First-principles data

MgPt$_3$ in Pm$\bar{3}$m was studied in r2SCAN meta-GGA, where its ρ$_{calc}$ equals 16.72 g cm⁻³, its E$_{hull}$ (compound itself excluded from the hull) equals -45 meV/atom, its cohesive energy equals 5.30 eV/atom and its density of states at the Fermi level equals 0.95 per eV per atom.
SrAs2P in C2/m was studied in r2SCAN meta-GGA, where its compression modulus equals 45 GPa.
Within derived from displacements and Berry phases for the dielectric response (r2SCAN+U), CrTiSbO6 in P42nm is found to have an average polar-mode frequency ⟨ω⟩ of 330 cm-1.
Within r2SCAN+U, BiMn$_2$O$_6$ in P$\bar{3}$1m is found to have a MFP above which phonons contribute half of κ$_L$ at 300 K from the Boltzmann transport equation with r²SCAN+U of 48.6 nm and a relative weight of four-phonon processes in the scattering of heat-conducting phonons at 300 K (r2SCAN+U Boltzmann transport) of 6.4 %.
Within r2SCAN meta-GGA, Si2BAs in I-42d is found to have a phonon thermal conductivity κ$_{ph}$ in the direction where it is highest, from the Boltzmann equation with r2SCAN at 300 K of 89.42 W/m-K and a r2SCAN isotope effect P = (κ$_{pure}$ − κ$_{nat}$)/κ$_{nat}$ on the lattice thermal conductivity at 300 K of 2.55 %.
Within r2SCAN's bands fitted to HSE06's (with spin-orbit coupling), Ga$_2$SbP in I$\bar{4}$2d (temperature: 300, bands: hse06, carriers: electrons, doping: 19) is found to have a bandgap of the input band structure (HSE06 with SOC) of 1.52 eV.
Within r2SCAN meta-GGA, SrPrAl$_3$O$_7$ in Cmm2 is found to have a V/N of 13.4 Å^3/atom.
Within GGA-PBEsol, MgAg$_6$Sn in P4/mmm is found to have a ρ$_{calc}$ of 9.36 g cm⁻³, an E$_{hull}$ (compound itself excluded from the hull) of 12 meV/atom and a density of states at the Fermi level of 0.30 per eV per atom.
The (20$\bar{2}$1) facet of YNiZn in P$\bar{6}$2m (spin-restricted) was studied in r2SCAN meta-GGA, where its surface energy σ equals 1.33 J m⁻².
Within r2SCAN meta-GGA, NaScCl$_4$ in Pbcn is found to have an aa component of the lattice thermal conductivity tensor at 300 K (BTE with r2SCAN force constants) of 0.63 W/m-K, a κ$_L$ along b at 300 K (r2SCAN, phonon BTE) of 0.68 W/m-K, a c-axis lattice thermal conductivity at 300 K from the Boltzmann transport equation with r2SCAN of 1.11 W/m-K, a phonon mean free path at 50% cumulative lattice thermal conductivity at 300 K (BTE, r2SCAN) of 7.4 nm, an isotopically pure average lattice thermal conductivity at 300 K (r2SCAN, BTE) of 0.81 W/m-K and a τ$_{4ph}$⁻¹/τ$_{tot}$⁻¹ for heat-carrying modes (r2SCAN-BTE, T = 300 K) of 15.9 %.
SnAs$_4$O$_{12}$ in Pbcn was studied in r2SCAN, on the structure from r2SCAN, of the electrons alone, at long wavelengths, where its r2SCAN refractive index equals 1.768 and its r2SCAN birefringence equals 0.089.
Within r2SCAN meta-GGA, CdZn$_4$O$_5$ in I$\bar{4}$m2 (remark: without LO-TO splitting) is found to have a highest phonon wavenumber at q = 0 (without LO–TO splitting) of 545 cm-1.